DFT results

detailed balance with unit sticking on optB88-vdW//rev-vdW-DF2 gives the CH₃I/Mo(111) adsorption system (remark: the same calculation in rev-vdW-DF2 missed its lab check on binding energies) a base-10 logarithm of the desorption rate constant in s⁻¹ at 200 °C of 3.4, a base-10 logarithm of the desorption rate constant in s⁻¹ at 300 °C of 5.4 and a base-10 logarithm of the desorption rate constant in s⁻¹ at 400 °C of 6.7.
detailed balance with unit sticking on rev-vdW-DF2 predicts that the SiO/Ru(101̄1) adsorption system (remark: this method missed its lab check on binding energies) has a base-10 logarithm of the desorption rate constant in s⁻¹ at 200 °C of -19.8, a base-10 logarithm of the desorption rate constant in s⁻¹ at 300 °C of -13.4 and a base-10 logarithm of the desorption rate constant in s⁻¹ at 400 °C of -9.0.